DFT results

According to DD-PBE0 on HSE06 geometries, a S$_{O}$-F$_{i}$ pair in monoclinic HfO$_2$ (#14) (charge 0, spin 1/2, on the O site with 3 Hf at a mean 2.08 Å, about C1 symmetry, nucleus: Hf with 7 O at 2.10 to 2.25 Å and 1 S at 2.55 Å, 2.55 Å from the atom with the most spin) (remark: this charge is never the stable one; the isotropic part lacks core polarization) has an isotropic hyperfine coupling constant of ¹⁷⁷Hf of -11.1 MHz and a dipolar ¹⁷⁷Hf hyperfine coupling constant T (A∥ = a$_{iso}$ + 2T) of 0.58 MHz. At the PBEsol on HSE06 geometries level, the Sc$_{Hf}$ defect in HfSiO$_4$ (#141) (charge 0, spin 1/2, about C1 symmetry, nucleus: Hf with 8 O at 2.07 to 2.30 Å, 2.16 Å from the atom with the most spin) (remark: a lower, rearranged state exists; the isotropic part lacks core polarization) shows an isotropic hyperfine coupling constant of ¹⁷⁷Hf of -10.3 MHz and a dipolar ¹⁷⁷Hf hyperfine coupling constant T (A∥ = a$_{iso}$ + 2T) of -0.37 MHz. According to hybrid DFT (HSE06), an Al$_{Hf}$-Ti$_{Hf}$ pair in ordered Hf$_{0.5}$Zr$_{0.5}$O$_2$ (#7) (polar orthorhombic phase, Hf and Zr in alternate (001) planes, charge 0, spin 1/2, about C1 symmetry, nucleus: Hf with 7 O at 2.05 to 2.30 Å, 3.61 Å from the atom with the most spin) (remark: a lower, rearranged state exists; the isotropic part lacks core polarization) has an isotropic hyperfine coupling constant of ¹⁷⁷Hf of -7.24 MHz and a dipolar ¹⁷⁷Hf hyperfine coupling constant T (A∥ = a$_{iso}$ + 2T) of 0.39 MHz.